DFT results

GaScBAs3 (P63mc) by PBE+D3(BJ) -> calculated band gap Eg 0.00 eV